DFT results

| Compound | System | Method | Remark | Result |
|---|---|---|---|---|
| interstitial C at the Σ5 symmetric tilt grain boundary (210)[001] in Al3Sc with the L12 (Cu3Au) structure | one solute atom per 1.12 nm² | PBEsol | not checked against measurements | segregation energy at the most stable site, relative to an interstitial site in bulk Al3Sc (negative = favourable) -0.37 eV |
| Ir_Ti in a-Ti38B25N37 | mean over sites | PBEsol on r2SCAN geometries | not checked against measurements; a learned potential made the glass; some hops differ from the host atom's; sites were chosen for an easy hop of the host's atom | dopant–vacancy pair binding energy, adjacent Ti vacancy, positive if attractive -0.23 eV; ΔEa vs Ti self-diffusion, vacancy hop (barrier difference − binding) 0.80 eV |
| ZnMe2 adsorbed on Si(100)-(2×1), with one H on each dimer atom | coverage 0.85 per nm², intact | ωB97M-V//r2SCAN+rVV10 | not checked against measurements; at best metastable, as a reacted form is lower in r2SCAN+rVV10 | E_slab+ads − E_slab − E_ads,free -0.42 eV |
| amorphous InGaZnO4 of low density (4.75 g/cm³) | O atom (bonded to 2 Ga and 1 Zn; 2.78 Å from the defect) at an O vacancy holding one H (charge +1; as H on metal; the missing O was bonded to 1 In, 2 Ga and 1 Zn; nearest metals Ga at 1.9 Å, Ga at 2.2 Å, In at 2.3 Å, Zn at 2.5 Å and Ga at 3.0 Å) | r2SCAN | not checked against measurements; a learned potential made the glass; without the cell's charged background, about 0.2 eV higher per unit of positive charge; with the core hole its sign may differ | initial-state chemical shift of the O 1s binding energy from its mean in the defect-free film -0.22 eV; defect-induced initial-state shift in the O 1s binding energy of the same atom 0.10 eV |